Calculated properties

Formula & Space group & Case & Theory & Mean width of the phonons, as a share of their frequency, at 300 K by the Boltzmann equation in PBEsol [%] & Share of the lattice thermal conductivity that is tunnelling between modes at 300 K by the Boltzmann equation in PBEsol [%] \\
\hline
RbTe2O6 & C2/m & temperature: 300 & Boltzmann equation in PBEsol & 3.98 & 58.73 \\
GdLuO$_2$(O$_2$) & Cm & temperature: 300 & Boltzmann equation in PBEsol & 1.47 & 1.09 \\